First-principles data

Task: estimate the transition-state theory on rev-vdW-DF2//r2SCAN+rVV10 result for the etch step *Ga + *OH + HBr(g) → *Ga-Br + H2O(g) (HBr turning OH into H2O) on GaAs(110), with one OH on each top Ga and one H on each top As (1.35 nm² supercell) (remark: not checked against measurements; a higher saddle may lie on the way; the saddle covers only a later part of the step; the surface is metastable, as it has a lower form).
Answer: log10 of the rate constant for crossing the barrier from the initial state, in s⁻¹, at 25 °C 10.2, log10 of the rate constant for crossing the barrier from the initial state, in s⁻¹, at 250 °C 11.0 and log10 of the rate constant for crossing the barrier from the initial state, in s⁻¹, at 600 °C 11.5

Task: estimate the transition-state theory on rev-vdW-DF2//r2SCAN+rVV10 result for the reaction N-H* + SiH3(NiPr2) → N-SiH3* + HNiPr2 (first ligand exchange) on α-cristobalite SiO2(101) functionalized with 4.9 NH2 groups per square nanometer (cell area 1.63 nm²) (remark: r2SCAN+rVV10 missed its lab check on barriers; the surface is metastable, as it has a lower form).
Answer: common logarithm of the rate coefficient in s⁻¹ for reaction from the adsorbed state at T = 100 °C -3.6, common logarithm of the rate coefficient in s⁻¹ for reaction from the adsorbed state at T = 200 °C -0.4, common logarithm of the rate coefficient in s⁻¹ for reaction from the adsorbed state at T = 300 °C 1.7 and common logarithm of the rate coefficient in s⁻¹ for reaction from the adsorbed state at T = 400 °C 3.2

Q: What does transition-state theory on RPBE//r2SCAN+rVV10 give for the reaction H* + H* → H2(g) (recombinative desorption) at the two atoms of one dimer (Ge-H and Ge-H) on otherwise clean Ge(001)-2×1 with in-plane strain ε∥ = −3.0% (2.41 nm² supercell) (remark: r2SCAN+rVV10 missed its lab check on barriers; a higher saddle may lie on the way; other bonds change too; the surface rearranged as it relaxed)?
A: The log10 of the rate constant in s⁻¹ at 300 °C is -0.9, the log10 of the rate constant in s⁻¹ at 400 °C is 1.3 and the log10 of the rate constant in s⁻¹ at 500 °C is 2.9.

Task: estimate the transition-state theory on HSE06-D3(BJ)//r2SCAN+rVV10 result for the reaction SiH2Cl* + H* → SiH2* + HCl(g) (elimination from an adsorbed fragment; the group's Cl leaves with the other site's H, and its Si atom bonds to that site) at two neighbouring rebonded atoms at a step's foot (Si-SiH2Cl and Si-H) on otherwise H-covered Si(001)-2×1 with rebonded SB steps (4.73 nm² cell) (remark: not checked against measurements).
Answer: log10 of the rate constant in s⁻¹ at 400 °C -7.8, log10 of the rate constant in s⁻¹ at 600 °C -3.0, log10 of the rate constant in s⁻¹ at 800 °C 0.0 and log10 of the rate constant in s⁻¹ at 1000 °C 2.1

Task: estimate the transition-state theory on rev-vdW-DF2//r2SCAN+rVV10 result for the reaction N-H* + SiH2I2 → N-SiH2I* + HI (first ligand exchange) on β-Si3N4(0001), surface coverage 6.0 NH2 nm⁻² and 6.0 NH nm⁻² (1.50 nm² supercell) (remark: r2SCAN+rVV10 missed its lab check on barriers; the products lie above the transition state).
Answer: log10 of the rate coefficient in s⁻¹ for crossing the barrier out of the adsorbed state at 300 °C 10.6 and log10 of the rate coefficient in s⁻¹ for crossing the barrier out of the adsorbed state at 400 °C 10.9

Task: estimate the transition-state theory on rev-vdW-DF2//r2SCAN+rVV10 result for the etch step *NbBr + *Br → NbBr2(g) (the Nb is an adatom, and takes Br from the terrace) on Nb(110) with 0.8 Br/nm² on the terrace (1.23 nm² supercell) (remark: not checked against measurements; its electronic state is in doubt; the products lie above the transition state).
Answer: log10 of the rate constant for crossing the barrier (in s⁻¹) at 25 °C 7.5, log10 of the rate constant for crossing the barrier (in s⁻¹) at 250 °C 9.8 and log10 of the rate constant for crossing the barrier (in s⁻¹) at 600 °C 11.0

Q: What does transition-state theory on HSE06-D3(BJ)//r2SCAN+rVV10 give for the reaction Cl* + H* → HCl(g) (recombinative desorption) at the two atoms of one dimer (Si-Cl and Si-H) on otherwise clean Si0.75Ge0.25(001)-2×1 (2.41 nm² supercell) (remark: r2SCAN+rVV10 missed its lab check on barriers; a higher saddle may lie on the way; one random arrangement of the alloy; the products lie above the transition state; the saddle may be that of another motion; the surface rearranged as it relaxed)?
A: The log10 of the rate constant in s⁻¹ at 400 °C is -3.9, the log10 of the rate constant in s⁻¹ at 600 °C is 0.4, the log10 of the rate constant in s⁻¹ at 800 °C is 3.0 and the log10 of the rate constant in s⁻¹ at 1000 °C is 4.9.

Task: estimate the transition-state theory on HSE06-D3(BJ)//r2SCAN+rVV10 result for the etch step (*C)3SiH + H2O(g) + H2O(g) → (*C)3Si(OH) + H2(g) + H2O(g) (H2O replacing H, with a second H2O as the proton's relay) on 4H-SiC(0001), with one H on each top Si atom (0.98 nm² cell) (remark: r2SCAN+rVV10 missed its lab check on barriers; on the hexagonally stacked one of this polytype's two terraces).
Answer: common logarithm of the rate coefficient in s⁻¹ for crossing the barrier from the adsorbed state at 25 °C -11.9, common logarithm of the rate coefficient in s⁻¹ for crossing the barrier from the adsorbed state at 250 °C -3.3 and common logarithm of the rate coefficient in s⁻¹ for crossing the barrier from the adsorbed state at 600 °C 1.2

Task: estimate the transition-state theory on r2SCAN+rVV10 result for the reaction N-H* + N-GaMe2* → (N)2GaMe* + CH4 (later ligand exchange; following N-H* + GaMe3 → N-GaMe2* + CH4; the grafted Ga is bonded to one N and one NH2 of the surface) on GaN(10-10), with one NH2 on each top Ga and one H on each top N (0.99 nm² cell) (remark: this method missed its lab check on barriers; a lower path may exist).
Answer: log10 of the rate constant in s⁻¹ at 100 °C -9.4, log10 of the rate constant in s⁻¹ at 200 °C -4.8, log10 of the rate constant in s⁻¹ at 300 °C -1.7 and log10 of the rate constant in s⁻¹ at 400 °C 0.4

Q: What does transition-state theory on rev-vdW-DF2//r2SCAN+rVV10 give for the reaction PH3(g) → PH2* + H* (dissociative adsorption) at the two atoms of one dimer (bare Ge and bare Ge) on adsorbate-free Ge-terminated Si(001) surface with 2×1 periodicity (2.36 nm² supercell) (remark: r2SCAN+rVV10 missed its lab check on barriers)?
A: The log10 of the rate coefficient in s⁻¹ for crossing the barrier out of the adsorbed state at 800 °C is 8.5 and the log10 of the rate coefficient in s⁻¹ for crossing the barrier out of the adsorbed state at 1000 °C is 9.1.

Task: estimate the transition-state theory on rev-vdW-DF2//r2SCAN+rVV10 result for the reaction O-H* + HfCl4 → O-HfCl3* + HCl (first ligand exchange) on hydroxylated β-Ga2O3 substrate, (010) face, OH site density 5.8 nm^-2 (terminal) and 5.8 nm^-2 (bridging) (1.37 nm² supercell) (remark: r2SCAN+rVV10 missed its lab check on barriers; a higher saddle may lie on the way; the products lie above the transition state).
Answer: log10 of the rate coefficient in s⁻¹ for crossing the barrier out of the adsorbed state at 100 °C -5.9, log10 of the rate coefficient in s⁻¹ for crossing the barrier out of the adsorbed state at 200 °C -1.8, log10 of the rate coefficient in s⁻¹ for crossing the barrier out of the adsorbed state at 300 °C 0.9 and log10 of the rate coefficient in s⁻¹ for crossing the barrier out of the adsorbed state at 400 °C 2.7

Task: estimate the transition-state theory on r2SCAN+rVV10 result for the reaction Cl* + H* → HCl(g) (recombinative desorption) at the two atoms of one dimer (Si-Cl and Si-H) on H-terminated Si(001)-(2×1) apart from the reaction site, with one Ga atom in the nearest equivalent top-layer site not bonded to the reaction site (bare Ga (no H), cell area 2.36 nm²) (remark: this method missed its lab check on barriers; the products lie above the transition state; the saddle may be that of another motion).
Answer: log10 of the rate constant in s⁻¹ at 400 °C -6.1, log10 of the rate constant in s⁻¹ at 600 °C -1.3, log10 of the rate constant in s⁻¹ at 800 °C 1.8 and log10 of the rate constant in s⁻¹ at 1000 °C 3.9

Task: estimate the transition-state theory on rev-vdW-DF2//r2SCAN+rVV10 result for the reaction O-H* + O-GaMe2* → (O)2GaMe* + CH4 (later ligand exchange; following O-H* + GaMe3 → O-GaMe2* + CH4; the grafted Ga is bonded to two O of the surface) on amorphous InGaZnO4 with 6.9 OH per nm² (1.16 nm² cell) (remark: r2SCAN+rVV10 missed its lab check on barriers; one patch of a glass that a learned potential made; other bonds change too).
Answer: log10 of the rate constant in s⁻¹ at 100 °C -3.8, log10 of the rate constant in s⁻¹ at 200 °C -0.3, log10 of the rate constant in s⁻¹ at 300 °C 2.0 and log10 of the rate constant in s⁻¹ at 400 °C 3.6

Q: What does transition-state theory on rev-vdW-DF2//r2SCAN+rVV10 give for the reaction O-H* + O-ZnEt* → (O)2Zn* + C2H6 (later ligand exchange; following O-H* + ZnEt2 → O-ZnEt* + C2H6; the grafted Zn is bonded to one O and one OH of the surface) on hydroxylated wurtzite ZnO(0001) with 5.6 bridging OH/nm² (1.08 nm² supercell) (remark: r2SCAN+rVV10 missed its lab check on barriers; may be largely strain; the polar slab has an unscreened field)?
A: The log10 of the rate constant in s⁻¹ at 100 °C is -5.3, the log10 of the rate constant in s⁻¹ at 200 °C is -1.7, the log10 of the rate constant in s⁻¹ at 300 °C is 0.7 and the log10 of the rate constant in s⁻¹ at 400 °C is 2.4.

Task: estimate the transition-state theory on r2SCAN+rVV10 result for the reaction HfCl4 → HfCl3* + Cl* (dissociative adsorption) on uncovered TiN(100) surface (1.16 nm² supercell) (remark: this method missed its lab check on barriers; its electronic state is in doubt).
Answer: log10 of the rate coefficient in s⁻¹ for crossing the barrier out of the adsorbed state at 100 °C -8.6, log10 of the rate coefficient in s⁻¹ for crossing the barrier out of the adsorbed state at 200 °C -3.9, log10 of the rate coefficient in s⁻¹ for crossing the barrier out of the adsorbed state at 300 °C -0.9 and log10 of the rate coefficient in s⁻¹ for crossing the barrier out of the adsorbed state at 400 °C 1.2

Q: What does transition-state theory on RPBE//r2SCAN+rVV10 give for the etch step *CoCl + *Cl → CoCl2(g) (the Co is an adatom, and takes Cl from the terrace) on Co(0001) with 1.2 Cl per nm² on its terrace (0.84 nm² cell) (remark: not checked against measurements; a higher saddle may lie on the way; the products lie above the transition state)?
A: The log10 of the rate constant for crossing the barrier (in s⁻¹) at 25 °C is 3.6, the log10 of the rate constant for crossing the barrier (in s⁻¹) at 250 °C is 7.5 and the log10 of the rate constant for crossing the barrier (in s⁻¹) at 600 °C is 9.7.

Q: What does transition-state theory on rev-vdW-DF2//r2SCAN+rVV10 give for the reaction Mg(C5H5)2(g) + H* → MgC5H5* + C5H6(g) (exchange with a surface group; the molecule's C atom bonds to the surface group's H atom, and the rest of the molecule stays on the surface) at a surface P atom on GaP(001)-(2×2), H-covered (every dimer bearing a single H, lateral cell area of 1.18 nm²) (remark: not checked against measurements)?
A: The log10 of the rate coefficient in s⁻¹ for crossing the barrier out of the adsorbed state at 400 °C is 6.1, the log10 of the rate coefficient in s⁻¹ for crossing the barrier out of the adsorbed state at 550 °C is 7.4 and the log10 of the rate coefficient in s⁻¹ for crossing the barrier out of the adsorbed state at 700 °C is 8.2.

Q: What does transition-state theory on r2SCAN+rVV10 give for the etch step *WO2 + *Cl → WO2Cl(g) (the W is an adatom, and takes Cl from the terrace) on W(110) with 5.3 Cl/nm² on the terrace (1.13 nm² supercell) (remark: not checked against measurements; the products lie above the transition state)?
A: The log10 of the rate constant for crossing the barrier (in s⁻¹) at 25 °C is 0.7, the log10 of the rate constant for crossing the barrier (in s⁻¹) at 250 °C is 6.0 and the log10 of the rate constant for crossing the barrier (in s⁻¹) at 600 °C is 8.8.

Q: What does transition-state theory on r2SCAN+rVV10 give for the reaction Cl* + AlMe2* → AlMe2Cl (ligand's removal by a reducing agent's fragment; following AlMe2Cl → AlMe2* + Cl*; the grafted Al is bonded to three Mo of the surface) on bare Mo(110) (1.12 nm² cell) (remark: not checked against measurements; the products lie above the transition state)?
A: The log10 of the rate constant in s⁻¹ at 100 °C is 5.7, the log10 of the rate constant in s⁻¹ at 200 °C is 7.1, the log10 of the rate constant in s⁻¹ at 300 °C is 8.0 and the log10 of the rate constant in s⁻¹ at 400 °C is 8.6.

Task: estimate the transition-state theory on r2SCAN+rVV10 result for the etch step *CuBr + *Br → CuBr2(g) (the Cu is an adatom, and takes Br from the terrace) on Cu(100) with 3.9 Br/nm² on the terrace (1.01 nm² supercell) (remark: not checked against measurements; the products lie above the transition state).
Answer: log10 of the rate constant for crossing the barrier (in s⁻¹) at 25 °C 11.5, log10 of the rate constant for crossing the barrier (in s⁻¹) at 250 °C 11.8 and log10 of the rate constant for crossing the barrier (in s⁻¹) at 600 °C 11.9